Simulation summary

Q: What does r²SCAN give for an ordered alloy formed by replacing 1 out of every 8 Al atoms with B in AlN (space group P6₃mc) (wurtzite, charge-neutral Al₇BN₈ supercell, space group P3m1, uniaxial tension along [0001], other stress components relaxed) (remark: the structure may change to another form before the highest stress)?
A: The B-N bond length (most elongated bond of this type) under a tensile strain of 14.4% is 3.015 Å, the B-N bond length (most elongated bond of this type) under a tensile strain of 14.7% is 3.044 Å, the B-N bond length (most elongated bond of this type) under a tensile strain of 15.3% is 3.086 Å, the B-N bond length (most elongated bond of this type) under a tensile strain of 16.6% is 3.094 Å, the B-N bond length (most elongated bond of this type) under a tensile strain of 17.8% is 3.132 Å and the B-N bond length (most elongated bond of this type) under a tensile strain of 18.4% is 3.159 Å.